DFT results

At the DFT (PBEsol) level, Mo4InSe8 (space group F-43m) shows a largest local magnetic moment (spin contribution) of 0.178 μ_B.
According to DFT (PBE), Li2PdSe2 (space group Immm) (remark: without LO-TO splitting) has a highest optical phonon frequency at Γ of 411 cm⁻¹.
According to DFT (PBE), ordered Ge₀.₆₂₅Si₀.₃₇₅ (space group Cm) (-4.5% biaxial strain in the (001) plane) has a V/N of 21.1 Å³/atom.
According to r2SCAN+D3(BJ), HfZrTi₂Se₈ (space group P2/m) has a cell parameter a of 6.343 Å, a lattice parameter b of 3.665 Å, a c of 12.18 Å, a volumetric mass density of 5.850 g cm⁻³, an average nearest-neighbor distance of 2.611 Å and a conventional unit cell angle β of 90.01 °.
At the GW (G₀W₀@PBE) level, fluorite calcium difluoride shows a theoretical band gap of 10.62 eV. In the lab, CaF2 (Fm-3m) shows a band gap of 11.8 eV.
At the PBE+D3(BJ) level, cubic caesium tin bromide (+2% uniaxial strain along [110], other dimensions held) shows an orientationally averaged effective hole mass (harmonic average) of 0.061 m_0, a strain energy per atom of 1.534 meV/atom and an axial stress under uniaxial loading (tensile positive) of 0.640 GPa.
At the BLYP level, MgZr2N3Cl (space group P4/mmm) shows a V/N of 14.5 Å³/atom.
According to MACE-MPA-0 (machine-learned potential), NbTa₂ (space group P3̄m1) has a formation enthalpy of 0.27 eV atom⁻¹.